Computed values

compound, symmetry, system, method, remark, nitrogen-14 hyperfine interaction tensor eigenvalue closest to zero [MHz], principal component of A(¹⁴N) with the second-largest magnitude [MHz], ¹⁴N hyperfine A-tensor eigenvalue with the largest absolute value [MHz], part of the ¹⁴N hyperfine constant a_iso due to core-electron spin polarization [MHz]
cubic boron nitride, -, "oxygen–sulfur complex (ON–SN), charge +1, spin 1/2, about Cs symmetry, nucleus: N with 4 B at 1.53 to 1.58 Å, 4.0 Å from the atom with the most spin", HSE06, this charge is never the stable one, 10.8, 10.8, 12.5, -0.27
rutile stannic oxide, "P4₂/mnm, No. 136", "nitrogen–antimony complex (NO–SbSn), charge +1, spin 1/2, about Cs symmetry, nucleus: N with 1 Sb at 2.07 Å and 2 Sn at 2.14 Å, part of the defect and with the most spin", HSE06, -, -9.45, -10.2, 115, -43.2
wurtzite AlN, P63mc, "Ge on Al's site next to a vacancy of Al, charge 0, spin 1, about C1 symmetry, nucleus: N with 3 Al at 1.87 Å, 3.47 Å from the atom with the most spin", HSE06, -, -3.81, -4.05, 49.5, -17.7
wurtzite GaN, P63mc, "Li on Ga's site next to Si on Ga's site, charge 0, spin 1/2, about Cs symmetry, nucleus: N with 4 Ga at 1.95 to 1.96 Å, 2.99 Å from the atom with the most spin, mean of 2 alike", HSE06, -, 1.66, 1.69, 9.14, -2.38
alpha-aluminum oxide, "R-3c, No. 167", "gallium–nitrogen complex (GaAl–NO), charge 0, spin 1/2, about C1 symmetry, nucleus: N with 1 Ga at 1.89 Å and 3 Al at 1.89 to 2.03 Å, part of the defect and with the most spin", HSE06, -, -17.3, -17.7, 97.8, -37.7